Simulation summary

crystal	symmetry	method	average plasma frequency [eV]
Mo2Ru	I4/mmm	r2SCAN, from the Fermi surface	6.64
tetragonal titanium tantalum carbide (TiTaC2)	P4/mmm	r2SCAN, from the Fermi surface	6.33